Q: What does r2SCANh give for CuPt-ordered In0.5Ga0.5Sb?
A: The computed Eg (direct) is 0.302 eV.
Measurements on In0.5Ga0.5Sb (alloy, F-43m) find a band gap of 0.34 eV.

Q: What does PBE give for Ag2Co7Sn3 (P3m1) (remark: doubtful: it includes the strain energy of another functional's geometry)?
A: The formation energy is 0.20 eV atom⁻¹.

Q: What does SevenNet-l3i5 (machine-learned potential) give for Ta4C5 (I4/m) ((001) in-plane biaxial strain of +2%, no out-of-plane cell relaxation)?
A: The strain energy is 17.15 meV/atom and the mean in-plane normal stress in the tension-positive convention is 10.44 GPa.

Q: What does PBEsol give for RuCo2NiSi8 (Cmmm) (pressure: 7.5 GPa)?
A: The distance from silicon to the furthest atom in its first coordination sphere is 2.931 Å and the volumetric strain is -3.627 %.

Q: What does B3LYP give for Sn2Si3Ge5 (I-4m2) (-1.6% uniaxial strain along [110])?
A: The computed electronic band gap is 1.09 eV.

Task: estimate the PBE+D3(BJ) result for ordered AuCl0.5I0.5 (P4mm).
Answer: formation energy 0.01 eV atom⁻¹

Task: estimate the PBEsol+D3(BJ) result for an ultrathin sheet of Sb2SSeI2 (biaxially strained in plane by +3%).
Answer: CBM depth below vacuum 4.31 eV

Task: estimate the SCAN result for TaRuCo2 (P4/mmm) (remark: doubtful: it includes the strain energy of another functional's geometry).
Answer: formation energy -0.13 eV atom⁻¹

Task: estimate the LDA result for ZrNb2MoN4 (P3m1) (using the ZrW2MoN4 cell parameters).
Answer: DOS within ~0.2 eV of EF 0.288 states/eV per atom

Q: What does MEAM (force field) give for MnFeCo6 (P4/mmm) ((110) biaxial strain, ε = +1.6%)?
A: The strain energy is 5.964 meV/atom and the mean in-plane normal stress in the tension-positive convention is 5.237 GPa.

Task: estimate the LDA result for an ultrathin sheet of TaTeSe (uniaxially strained in-plane by +2.4%, normal to a shortest lattice vector).
Answer: DOS within ~0.2 eV of EF 0.918 states/eV per atom

Task: estimate the PBE result for RbBr (Fm-3m) (using the KBr cell parameters).
Answer: CBM effective mass 0.36 mₑ

Task: estimate the rigid-ion Morse (force field) result for CaFe2ZrO6 (R32).
Answer: lowest optical phonon frequency at Γ (imaginary shown as negative) -242.0 cm⁻¹

Task: estimate the PBEsol result for CaHgBi (F-43m).
Answer: formation energy -0.46 eV atom⁻¹

Q: What does PBEsol give for In2GeSiO7 (Cm) ((001) biaxial strain, ε = +2.4%)?
A: The distance from oxygen to the furthest atom in its first coordination sphere is 1.760 Å and the perpendicular strain ε⊥ along the (001) normal is -2.523 %.

Q: What does rev-vdW-DF2 give for K2ClI (Amm2) (on the lattice of Tl2ClI)?
A: The average nearest-neighbour interatomic distance is 3.201 Å and the average distance from the K site to its first coordination shell is 3.520 Å.

Task: estimate the PET-OMat-S (machine-learned potential) result for RbCuScN2 (P-4m2).
Answer: formation energy -0.45 eV atom⁻¹

Task: estimate the CHGNet 0.3.0 (machine-learned potential) result for ZrMoP (P-62m) ((0001) biaxial strain, ε = +1.6%).
Answer: strain energy 4.667 meV/atom and mean in-plane normal stress in the tension-positive convention 2.781 GPa

Q: What does RPBE give for TiCoCu2Al8 (P422)?
A: The DOS within ~0.4 eV of EF is 0.460 states/eV per atom.

Task: estimate the PW91+U result for Rb4Pd3Ni3S8 (C2).
Answer: computed Eg (direct) 1.221 eV

Task: estimate the PBEsol result for an ultrathin sheet of TaMoO4 (biaxially strained in plane by -1.5%).
Answer: work function φ 7.38 eV

Task: estimate the PBE result for cubic WO3 ((110) biaxial strain, ε = +1%).
Answer: lowest optical phonon frequency at Γ (imaginary shown as negative) -333.6 cm⁻¹

Task: estimate the r2SCAN+rVV10 result for MoAl (R-3m).
Answer: average volume per atom 15.4 A^3/atom

Q: What does SevenNet-l3i5+D3(BJ) (machine-learned potential) give for In3GaAl2Sb6 (Cm) (uniaxial [100] strain of +2.4%)?
A: The average volume per atom is 32.0 A^3/atom.

Task: estimate the PBE+D3(BJ) result for InSbI6 (R3).
Answer: density 5.252 g/cm^3, average nearest-neighbour interatomic distance 2.955 Å, cell parameter a 7.311 Å, c lattice constant 20.45 Å and avg. NN distance at the In site (6 neighbors) 2.947 Å

Q: What does PBEsol give for Zn2SnS2Se (Imm2)?
A: The computed electronic band gap is 0.00 eV.

Q: What does PET-OMat-S (machine-learned potential) give for Ti2Ta2Al5Ni (P4mm)?
A: The B0 is 133 GPa.

Task: estimate the PBE result for ordered Hf0.25Zr0.75O2 (Pmm2).
Answer: CBM effective mass 0.85 mₑ

Task: estimate the PBE+D4 result for Se (C2/m).
Answer: total energy with respect to the P3121 structure 98.38 meV/atom

Task: estimate the PBEsol+D3(BJ) result for ordered CsZnCl1.5Br1.5 (P-6m2) ((10-10) biaxial strain, ε = -1.2%).
Answer: computed electronic band gap 3.62 eV

Task: estimate the r²SCAN result for Sr3Ru2NiO9 (Cmcm).
Answer: magnetic moment per atom 0.40 μB per atom

Task: estimate the PBE+D3(BJ) result for TaMo3S6Se2 (Imm2) (under uniaxial strain of +2% in the [100] direction, other dimensions fixed) (remark: doubtful).
Answer: DOS within ~0.4 eV of EF 0.236 states/eV per atom